adsorption structure of SiH3(NiPr2) on dehydrated a-SiO2 bearing 1.4 free OH nm⁻² and strained, surface-exposed silicon atoms, coverage 0.69 per nm², reacted: split into SiC6H16N (on O) and H (on Si), 1 Si-H bond opened | ωB97M-V//r2SCAN+rVV10 (remark: the same calculation in r2SCAN+rVV10 missed its lab check; one small patch, and a learned potential made the glass; the surface is metastable, as it has a lower form; other products may be lower) | E_ads for reactive adsorption from the gas phase (negative if exothermic) -3.39 eV
SiH2Cl2 adsorbed on bare TiN(100), coverage 0.86 per nm², reacted: split into SiH2Cl (on Ti) and Cl (on Ti), 1 Si-Cl bond opened | vdW-DF2 (remark: the same calculation in r2SCAN+rVV10 missed its lab check; other products may be lower) | E_ads for reactive adsorption from the gas phase (negative if exothermic) -1.71 eV
HF on an unpassivated rutile TiO2(110) surface, coverage 0.87 per nm², reacted: split into F (on Ti) and H (on O), 1 F-H bond opened | RPBE-D3//r2SCAN+rVV10 (remark: not checked against measurements; depends on the slab's thickness) | E_ads for reactive adsorption from the gas phase (negative if exothermic) -1.35 eV
MoCl5 on Mo(110) with one threefold-hollow O per two surface Mo atoms in a (2×1) arrangement, coverage 0.89 per nm², reacted: split into MoCl4 (on Mo and O) and Cl (on Mo), 1 Mo-Cl bond opened | rev-vdW-DF2 (remark: not checked against measurements; other products may be lower) | E_ads for reactive adsorption from the gas phase (negative if exothermic) -3.62 eV
acetylacetone (enol) adsorbed on Si(100)-(2×1), with one OH and one H on each dimer, and every OH on the same side of the row, coverage 0.85 per nm², reacted: 1 of its O on 1 Si, 1 of its C on 1 Si, inserted into a surface bond, and in the surface 1 Si-Si bond opened | r2SCAN+rVV10 (remark: not checked against measurements; other products may be lower) | E_ads for reactive adsorption from the gas phase (negative if exothermic) -1.23 eV
SiCl4 adsorbed on bare β-Si3N4(0001), coverage 0.67 per nm², reacted: split into SiCl3 (on N and Si) and Cl (on Si), 1 Si-Cl bond opened | ωB97M-V//r2SCAN+rVV10 (remark: not checked against measurements; the surface is metastable, as it has a lower form; other products may be lower) | E_ads for reactive adsorption from the gas phase (negative if exothermic) -3.50 eV
Sn(NMe2)4 adsorbed on bare NiSi(010), in the setting Pnma, whose b is the shortest axis, coverage 0.44 per nm², reacted: split into SnC6H18N3 (on Ni and Si) and C2H6N (on Si), 1 Sn-N bond opened | rev-vdW-DF2 (remark: not checked against measurements; the thin slab distorts; the surface is metastable, as it has a lower form; other products may be lower) | E_ads for reactive adsorption from the gas phase (negative if exothermic) -5.20 eV
atomic H adsorbed on Ge(100)-(2×1), with one OH and one H on each dimer, and every OH on the same side of the row, coverage 0.78 per nm², reacted: OH2 (with OH from the surface, unbound) | ωB97M-V//r2SCAN+rVV10 (remark: not checked against measurements; other products may be lower) | E_ads for reactive adsorption from the gas phase (negative if exothermic) -1.88 eV
AlMe2Cl adsorbed on bare rutile SnO2(110), coverage 0.78 per nm², reacted: split into AlCH3Cl (on O) and CH3 (on O), 1 Al-C bond opened | r2SCAN+rVV10 (remark: not checked against measurements; electrons probably enter the slab's conduction band, so it's sensitive to the cell and method; depends on the slab's thickness; counts from the monomer, though the vapour can be largely dimers; other products may be lower) | E_ads for reactive adsorption from the gas phase (negative if exothermic) -4.18 eV
AlMe3 adsorbed on GaN(10-10), with one F on each top Ga and one H on each top N, coverage 1.01 per nm², reacted: split into AlC2H6F (with F from the surface, on F) and CH3 (on Ga), 1 Al-C bond opened | rev-vdW-DF2//r2SCAN+rVV10 (remark: not checked against measurements; counts from the monomer, though the vapour can be largely dimers; other products may be lower) | E_ads for reactive adsorption from the gas phase (negative if exothermic) -2.49 eV
HCHO/a-Al2O3 with 7.2 surface OH groups per nm², coverage 0.90 per nm², reacted: CH3O2 (with OH from the surface, on Al) | r2SCAN+rVV10 (remark: not checked against measurements; one small patch, and a learned potential made the glass; the surface is metastable, as it has a lower form; other products may be lower) | E_ads for reactive adsorption from the gas phase (negative if exothermic) -1.14 eV
SiCl4 adsorbed on the hydroxylated bixbyite Y2O3 (111) surface (3.1 bridging OH nm⁻²), coverage 0.52 per nm², reacted: split into SiCl3 (on O and Y) and Cl (on Y), 1 Si-Cl bond opened | r2SCAN+rVV10 (remark: not checked against measurements; other products may be lower) | E_ads for reactive adsorption from the gas phase (negative if exothermic) -4.20 eV
Br2/(2×2)-O/Ru(0001) with a quarter monolayer of hcp-site O, coverage 0.99 per nm², reacted: split into 2 × Br (on Ru), 1 Br-Br bond opened | vdW-DF2 (remark: not checked against measurements) | E_ads for reactive adsorption from the gas phase (negative if exothermic) -3.08 eV
MoOCl4 on θ-TaN(0001), clean Ta-terminated slab, coverage 1.12 per nm², reacted: split into MoCl2 (on Ta), O (on Ta) and 2 × Cl (on Ta), 1 Mo-O and 2 Mo-Cl bonds opened | r2SCAN+rVV10 (remark: this method missed its lab check; the surface is metastable, as it has a lower form) | E_ads for reactive adsorption from the gas phase (negative if exothermic) -11.37 eV
PH3 on clean Ta(110), coverage 0.81 per nm², reacted: split into P (on Ta) and 3 × H (on Ta), 3 P-H bonds opened | RPBE (remark: the same calculation in r2SCAN+rVV10 missed its lab check) | E_ads for reactive adsorption from the gas phase (negative if exothermic) -4.42 eV
HBr adsorbed on bare monoclinic ZrO2(-111), coverage 0.75 per nm², reacted: split into Br (on Zr) and H (on O), 1 Br-H bond opened | rev-vdW-DF2//r2SCAN+rVV10 (remark: not checked against measurements; other products may be lower) | E_ads for reactive adsorption from the gas phase (negative if exothermic) -1.93 eV
atomic H adsorbed on 4H-SiC(0001), with one H on each top Si atom, coverage 1.02 per nm², reacted: H2 (with H from the surface, unbound) | r2SCAN+rVV10 (remark: not checked against measurements; other products may be lower) | E_ads for reactive adsorption from the gas phase (negative if exothermic) -0.76 eV
SiH2Cl2 on clean β-Ga2O3(010), coverage 0.73 per nm², reacted: split into SiH2 (on O) and 2 × Cl (on Ga), 2 Si-Cl bonds opened | r2SCAN+rVV10 (remark: not checked against measurements; the surface is metastable, as it has a lower form; other products may be lower) | E_ads for reactive adsorption from the gas phase (negative if exothermic) -4.04 eV
SiH3Cl/a-HfO2 with 6.7 surface OH groups per nm², coverage 0.84 per nm², reacted: split into SiH3 (on O) and Cl (on Hf), 1 Si-Cl bond opened | ωB97M-V//r2SCAN+rVV10 (remark: not checked against measurements; one small patch, and a learned potential made the glass; other products may be lower) | E_ads for reactive adsorption from the gas phase (negative if exothermic) -1.57 eV
octafluorocyclobutane adsorbed on bare Ti(0001), coverage 0.84 per nm², reacted: split into 6 × F (on Ti) and C4F2 (on Ti), 6 C-F bonds opened | rev-vdW-DF2 (remark: the same calculation in r2SCAN+rVV10 missed its lab check; the program warned about an electronic state; other products may be lower) | E_ads for reactive adsorption from the gas phase (negative if exothermic) -20.48 eV
NH2 on clean W(110), coverage 0.88 per nm², reacted: split into NH (on W) and H (on W), 1 N-H bond opened | r2SCAN+rVV10 (remark: this method missed its lab check; other products may be lower) | E_ads for reactive adsorption from the gas phase (negative if exothermic) -4.99 eV
O3 on clean Rh(111), coverage 1.01 per nm², reacted: split into O (on Rh) and O2 (on Rh), 1 O-O bond opened | rev-vdW-DF2 (remark: the same calculation in r2SCAN+rVV10 missed its lab check; other products may be lower) | E_ads for reactive adsorption from the gas phase (negative if exothermic) -5.18 eV